Relaxed structures from a DFT study of these cases:
- bulk polar (Pca21) Hf0.5Zr0.5O2; ordered alloy, stress-free
- bulk rock-salt TiN; stress-free
- a shorted capacitor of polar (Pca21) Hf0.5Zr0.5O2 (001) between Ti-ended TiN(111) electrodes; 8 cation planes thick, ordered alloy, rock-salt TiN strained to fit the film, abrupt single-domain model

They can include metastable forms, forms that only their symmetry keeps from distorting, and reference structures, such as a clean host or a free molecule. Many lattices were held, and may come from another functional. Learned potentials proposed many of the starting structures, and made any amorphous part.

A periodic stack of film and electrode (10 Al, 24 Hf, 30 N, 96 O, 30 Ti and 24 Zr atoms), relaxed in r2SCAN+rVV10 with its third lattice vector free:
214
Lattice="5.2453 0 0 0.0046 15.1053 0 0.0206 4.4087 29.9255" pbc="T T T"
Hf 5.171 9.814 -0.003
Zr 2.581 12.485 0.048
O 0.824 1.429 0.724
O 3.477 5.868 0.681
O 3.453 0.777 0.825
O 0.853 6.488 0.754
O 3.489 10.894 0.816
O 0.848 11.455 0.763
O 4.094 3.425 1.043
O 1.457 3.853 1.056
O 4.104 8.472 1.14
O 1.46 13.884 1.104
O 1.461 8.872 1.231
O 4.13 13.531 1.194
Hf 0.189 2.454 2.407
Zr 2.817 4.835 2.391
Hf 0.231 7.502 2.478
Zr 2.833 9.846 2.512
Hf 0.211 12.516 2.463
Zr 2.83 14.883 2.491
O 1.916 1.454 3.205
O 4.579 5.831 3.199
O 1.955 6.491 3.218
O 1.971 11.543 3.223
O 4.565 0.823 3.268
O 4.607 10.86 3.265
O 3.858 3.465 3.653
O 1.221 3.817 3.66
O 3.9 8.475 3.725
O 3.888 13.518 3.74
O 1.231 13.885 3.716
O 1.256 8.854 3.761
Zr 2.503 2.446 4.958
Hf 5.122 4.798 4.951
Zr 2.511 7.476 5.012
Hf 5.134 9.835 5.02
Zr 2.51 12.522 5.016
Hf 5.125 14.874 5.001
O 3.384 5.78 5.71
O 0.744 6.468 5.737
O 3.374 10.817 5.724
O 3.377 15.86 5.728
O 0.758 1.432 5.754
O 0.756 11.508 5.771
O 4.094 3.428 6.228
O 1.448 3.812 6.222
O 4.087 8.466 6.269
O 1.447 8.843 6.279
O 4.091 13.505 6.282
O 1.446 13.888 6.27
Hf 0.213 2.458 7.51
Zr 2.83 4.795 7.506
Hf 0.216 7.49 7.52
Zr 2.829 9.858 7.535
Hf 0.225 12.542 7.544
Zr 2.839 14.885 7.535
O 1.963 1.476 8.249
O 1.97 6.506 8.231
O 4.585 5.817 8.262
O 4.604 10.85 8.265
O 1.979 11.562 8.256
O 4.589 15.894 8.287
O 3.893 3.441 8.782
O 1.25 3.83 8.772
O 3.897 8.484 8.793
O 1.255 8.858 8.801
O 3.906 13.52 8.821
O 1.259 13.911 8.819
Hf 5.122 4.791 10.028
Zr 2.515 7.482 10.043
Hf 5.126 9.831 10.043
Zr 2.511 2.428 10.061
Zr 2.502 12.565 10.084
Hf 5.109 14.875 10.09
O 3.376 5.792 10.77
O 0.743 6.479 10.778
O 3.379 10.832 10.771
O 0.757 11.508 10.782
O 3.396 15.887 10.842
O 0.736 16.57 10.781
O 4.08 3.453 11.322
O 1.438 3.83 11.313
O 4.09 8.47 11.323
O 1.446 8.844 11.33
O 4.062 13.516 11.371
O 1.422 13.9 11.36
Hf 0.227 7.472 12.55
Hf 0.22 2.48 12.56
Zr 2.844 4.794 12.576
Zr 2.836 9.863 12.556
Hf 0.223 12.514 12.564
Zr 2.84 14.87 12.726
O 1.948 16.641 13.228
O 4.618 5.793 13.32
O 1.986 6.513 13.296
O 4.618 10.783 13.308
O 1.976 11.546 13.32
O 4.593 15.943 13.443
O 3.943 3.419 13.873
O 1.318 3.834 13.868
O 3.931 8.423 13.855
O 1.291 8.862 13.884
O 3.993 13.351 13.892
O 1.178 13.904 13.859
Zr 2.518 2.317 15.064
Hf 5.11 4.715 15.098
Zr 2.461 7.508 15.113
Hf 5.055 9.759 15.061
Zr 2.415 12.725 15.098
Hf 4.889 14.83 15.165
O 1.081 6.188 15.929
O 3.705 11.17 15.941
O 3.751 6.09 15.958
O 1.075 11.171 15.952
O 1.047 16.239 16.077
O 3.83 16.271 16.341
O 1.19 3.627 16.39
O 3.866 3.648 16.444
O 1.148 8.642 16.446
O 3.804 8.684 16.397
O 1.055 13.674 16.46
O 3.744 13.634 16.581
Zr 2.428 10.109 17.348
Hf 5.044 12.211 17.339
Zr 2.394 15.116 17.347
Hf 5.08 7.215 17.39
Hf 5.166 17.408 17.446
Zr 2.525 4.927 17.471
O 3.381 6.669 18.384
O 0.801 5.748 18.459
O 3.942 10.927 18.53
O 1.328 11.423 18.526
O 2.471 8.99 19.1
O 5.058 13.365 19.067
Al 0.791 14.912 19.853
Al 3.405 16.417 19.933
Al 3.378 7.516 19.985
Al 0.787 8.788 20
Al 3.425 13.581 20.02
Al 3.393 4.277 20.087
Al 0.708 12.015 20.147
Al 0.743 17.881 20.052
Al 0.735 5.862 20.218
Al 3.333 10.361 20.169
N 1.608 4.341 21
N 4.237 5.883 20.963
N 1.658 7.34 21.001
N 1.562 10.435 21.048
N 4.201 11.908 21.046
N 1.665 13.425 21.037
N 4.296 14.98 21.027
N 1.662 16.444 21.007
N 4.256 8.914 21.078
N 4.235 17.945 21.075
Ti 2.553 5.886 22.438
Ti 5.049 13.457 22.437
Ti 2.511 14.964 22.389
Ti 5.163 16.416 22.392
Ti 2.467 17.925 22.417
Ti 5.09 4.34 22.457
Ti 5.076 7.422 22.46
Ti 2.462 8.894 22.482
Ti 5.171 10.396 22.462
Ti 2.496 11.941 22.456
N 0.734 5.88 23.537
N 3.368 16.441 23.541
N 3.349 4.379 23.564
N 3.368 7.375 23.597
N 0.735 8.913 23.611
N 3.362 10.422 23.57
N 0.729 11.92 23.581
N 3.386 13.427 23.579
N 0.754 14.935 23.55
N 0.764 17.955 23.552
Ti 1.648 13.426 24.687
Ti 4.259 17.968 24.654
Ti 1.616 4.367 24.767
Ti 1.616 7.384 24.763
Ti 4.225 8.892 24.778
Ti 4.242 14.927 24.786
Ti 1.61 16.464 24.803
Ti 4.231 5.861 24.858
Ti 1.606 10.434 24.868
Ti 4.243 11.932 24.875
N 5.147 16.432 25.935
N 5.078 4.356 26.015
N 2.454 5.876 26.023
N 2.498 11.931 26.045
N 5.123 13.432 26.041
N 2.524 14.949 25.974
N 2.487 17.954 25.982
N 5.141 7.383 26.053
N 2.511 8.874 26.11
N 5.091 10.423 26.063
Ti 3.475 16.484 27.049
Ti 3.273 4.337 27.144
Ti 3.394 7.335 27.137
Ti 0.736 8.925 27.091
Ti 0.818 14.896 27.072
Ti 0.654 17.967 27.107
Ti 0.712 5.88 27.162
Ti 3.382 10.402 27.155
Ti 0.786 11.948 27.2
Ti 3.28 13.446 27.223
O 1.704 16.478 28.198
O 4.324 15.051 28.25
O 1.457 4.305 28.402
O 4.231 5.72 28.395
O 1.477 13.518 28.527
O 4.122 17.957 28.474
Hf 5.108 19.384 29.837
Zr 2.573 6.806 29.858
Hf 5.191 9.309 29.89
Zr 2.542 11.898 29.868

A periodic stack of film and electrode (10 Al, 24 Hf, 30 N, 96 O, 30 Ti and 24 Zr atoms), relaxed in r2SCAN+rVV10 with its third lattice vector free:
214
Lattice="5.2453 0 0 0.0046 15.1053 0 0.5076 -0.9104 29.8554" pbc="T T T"
Hf 5.174 10.05 0.127
O 3.377 0.928 0.654
O 0.732 1.574 0.709
O 3.397 6.059 0.701
O 3.4 11.102 0.748
O 0.749 6.688 0.766
O 0.783 11.732 0.763
O 4.023 3.639 1.046
O 1.348 4.066 1.077
O 4.031 8.67 1.15
O 4.071 13.707 1.187
O 1.428 14.076 1.197
O 1.402 9.059 1.324
Hf 0.131 2.703 2.407
Zr 2.761 5.064 2.403
Zr 2.797 0.022 2.467
Hf 0.16 7.715 2.512
Zr 2.792 10.08 2.509
Hf 0.182 12.753 2.51
O 1.898 1.713 3.141
O 4.538 1.023 3.203
O 4.508 6.044 3.221
O 1.887 6.709 3.237
O 4.576 11.062 3.233
O 1.926 11.768 3.236
O 3.815 3.674 3.653
O 1.167 4.043 3.674
O 3.843 8.702 3.739
O 3.854 13.739 3.732
O 1.211 14.136 3.741
O 1.201 9.074 3.799
Hf 5.065 -0.004 5.001
Zr 2.442 2.681 4.959
Hf 5.065 5.025 4.971
Zr 2.448 7.71 5.029
Hf 5.082 10.06 5.035
Zr 2.459 12.761 5.03
O 3.302 0.97 5.685
O 0.688 1.678 5.712
O 3.324 6.007 5.717
O 3.319 11.045 5.723
O 0.687 6.7 5.756
O 0.695 11.752 5.756
O 4.029 3.649 6.223
O 1.386 4.045 6.228
O 4.03 8.693 6.286
O 1.389 9.08 6.306
O 4.032 13.733 6.28
O 1.38 14.125 6.277
Zr 2.779 0.006 7.536
Hf 0.156 2.69 7.509
Zr 2.772 5.027 7.515
Hf 0.166 7.728 7.545
Zr 2.786 10.084 7.554
Hf 0.17 12.77 7.551
O 1.916 1.714 8.213
O 1.929 11.793 8.246
O 4.537 1.002 8.252
O 4.529 6.051 8.268
O 1.909 6.732 8.263
O 4.557 11.072 8.273
O 3.84 3.669 8.762
O 1.196 4.058 8.769
O 3.853 8.71 8.818
O 1.211 9.092 8.828
O 3.855 13.74 8.817
O 1.212 14.139 8.813
Hf 5.08 5.033 10.03
Hf 5.047 -0.012 10.078
Zr 2.456 2.655 10.054
Zr 2.462 7.721 10.074
Hf 5.076 10.059 10.075
Zr 2.451 12.776 10.089
O 0.657 1.699 10.733
O 3.324 0.988 10.812
O 3.344 6.038 10.789
O 0.714 6.697 10.84
O 3.329 11.053 10.791
O 0.703 11.744 10.78
O 4.025 3.684 11.266
O 1.384 4.057 11.304
O 1.361 14.126 11.343
O 4.05 8.692 11.361
O 1.405 9.079 11.361
O 4.005 13.737 11.37
Hf 5.389 2.711 12.534
Zr 2.787 5.032 12.569
Hf 5.449 7.732 12.612
Zr 2.817 10.07 12.614
Hf 5.408 12.74 12.582
Zr 2.75 -0.04 12.707
O 1.863 1.734 13.146
O 4.585 11.016 13.343
O 1.925 11.758 13.332
O 4.543 6.073 13.39
O 1.91 6.697 13.413
O 4.456 1.114 13.486
O 3.89 3.683 13.753
O 1.259 4.023 13.845
O 1.12 14.12 13.842
O 3.922 8.66 13.91
O 1.298 9.093 13.911
O 3.915 13.598 13.884
Zr 2.507 2.487 14.977
Hf 5.125 4.981 15.075
Hf 5.068 10.013 15.141
Zr 2.375 12.871 15.119
Hf 4.778 -0.031 15.172
Zr 2.469 7.732 15.198
O 0.929 1.371 15.963
O 3.743 11.379 15.993
O 1.179 6.299 16.108
O 3.818 6.367 16.133
O 1.101 11.402 16.072
O 3.819 3.855 16.151
O 0.929 13.877 16.338
O 1.22 3.768 16.368
O 1.15 8.86 16.436
O 3.826 8.878 16.431
O 3.694 1.39 16.46
O 3.663 13.848 16.584
Zr 2.188 0.168 17.23
Hf 5.138 7.465 17.403
Hf 5.036 12.418 17.425
Hf 5.038 2.757 17.46
Zr 2.525 5.082 17.453
Zr 2.499 10.203 17.541
O 0.769 1.363 18.681
O 3.29 3.044 18.679
O 0.698 10.789 18.681
O 3.331 12.086 18.657
O 0.673 13.629 18.875
O 3.236 0.024 18.974
Ti 4.175 10.574 19.95
Ti 4.187 1.565 20.038
Ti 1.619 3.056 19.987
Ti 4.13 4.556 19.961
Ti 1.501 6.097 20.026
Ti 1.438 9.145 20.034
Ti 1.684 12.097 20.014
Ti 1.427 0.056 20.131
Ti 4.106 7.563 20.097
Ti 4.115 13.552 20.073
N 5.041 3.043 21.148
N 5.011 6.07 21.11
N 2.341 7.608 21.09
N 5.046 12.111 21.13
N 4.99 0.029 21.203
N 2.392 1.547 21.168
N 2.401 4.567 21.155
N 4.979 9.079 21.158
N 2.4 10.596 21.169
N 2.385 13.634 21.194
Ti 3.299 0.037 22.334
Ti 0.622 4.567 22.315
Ti 3.257 3.044 22.425
Ti 3.274 6.057 22.369
Ti 0.647 7.569 22.392
Ti 3.25 9.099 22.356
Ti 0.598 10.6 22.38
Ti 0.649 13.636 22.412
Ti 0.625 1.555 22.485
Ti 3.244 12.098 22.456
N 1.528 0.048 23.607
N 4.12 1.558 23.609
N 1.515 3.062 23.612
N 4.146 4.555 23.607
N 1.504 6.065 23.61
N 4.119 7.578 23.618
N 1.501 9.085 23.616
N 4.142 10.578 23.601
N 1.507 12.095 23.577
N 4.143 13.63 23.591
Ti 4.963 0.045 24.73
Ti 2.378 4.561 24.739
Ti 2.407 10.594 24.7
Ti 5.05 12.106 24.69
Ti 2.379 13.646 24.704
Ti 2.416 1.52 24.774
Ti 5.053 3.049 24.779
Ti 4.978 6.064 24.773
Ti 2.371 7.563 24.785
Ti 4.981 9.072 24.755
N 3.274 12.164 26.03
N 0.662 13.59 26.042
N 3.261 3.053 26.141
N 0.658 4.554 26.087
N 3.278 6.033 26.102
N 3.224 9.082 26.149
N 0.628 10.694 26.075
N 3.229 -0.027 26.158
N 0.63 1.54 26.166
N 0.65 7.564 26.208
Al 1.578 12.148 27.04
Al 4.224 13.609 27.033
Al 1.495 -0.023 27.137
Al 1.543 5.987 27.137
Al 4.079 10.701 27.122
Al 4.117 1.448 27.209
Al 1.564 2.935 27.245
Al 4.193 4.521 27.156
Al 4.185 7.65 27.197
Al 1.479 9.233 27.179
O 5.059 -0.125 28.071
O 4.982 9.462 28.109
O 2.388 10.796 28.078
O 4.575 12.33 28.344
O 1.943 13.413 28.39
O 1.828 8.277 28.689
Zr 2.935 1.711 29.835
Hf 5.585 4.21 29.77
Zr 2.899 6.787 29.782
Zr 3.014 11.823 29.827
Hf 5.651 14.118 29.835
